Simulation summary

With r2SCAN+rVV10, we obtain for Hf₂S₅ (Pbcn) a net spin moment of 0.0 Bohr magnetons per atom.
Calculations on La₇Ti₄OsO₂₁ (P3c1) with r2SCAN+U yield a net spin moment of 0.0 Bohr magnetons per atom.
With DFT-r2SCAN, we obtain for MgReN3 (Aem2) a net spin moment of 0.0 Bohr magnetons per atom.
With r2SCAN+rVV10, we obtain for pure-silica chabazite (SiO2) (R-3m) a net spin moment of 0.0 Bohr magnetons per atom.
With DFT-r2SCAN, we obtain for B₆P (R-3m) a net spin moment of 0.0 Bohr magnetons per atom.
Calculations on CaNiPd4 (P-6m2) with DFT-r2SCAN yield a net spin moment of 0.0 Bohr magnetons per atom.
With DFT-r2SCAN, we obtain for Cu₂MoO₃ (P1) a net spin moment of 0.0 Bohr magnetons per atom.
With DFT-r2SCAN, we obtain for RbAu (P6₃/mmc) a net spin moment of 0.0 Bohr magnetons per atom.
Calculations on SnNbSe₄ (P3m1) with r2SCAN+rVV10 (remark: the magnetic order is undecided) yield a net spin moment of 0.2 Bohr magnetons per atom.
Calculations on Tl₃In₂O₅(OH)₅ (Pmn2₁) with r2SCAN+rVV10 yield a net spin moment of 0.0 Bohr magnetons per atom.
With r2SCAN+rVV10, we obtain for YMoSe₃ (P-1) a net spin moment of 0.0 Bohr magnetons per atom.
Calculations on GeV2S4 (P21/m) with DFT-r2SCAN yield a net spin moment of 0.0 Bohr magnetons per atom.
Calculations on LiZnBeAlO₄ (I-4) with r2SCAN+rVV10 yield a net spin moment of 0.0 Bohr magnetons per atom.
Calculations on CoSi9 (R-3m) with DFT-r2SCAN yield a net spin moment of 0.0 Bohr magnetons per atom.
Calculations on CoGaAl₂ (P4₂/mnm) with DFT-r2SCAN yield a net spin moment of 0.0 Bohr magnetons per atom.
With r2SCAN+rVV10, we obtain for PdPb₂Se (R-3m) a net spin moment of 0.0 Bohr magnetons per atom.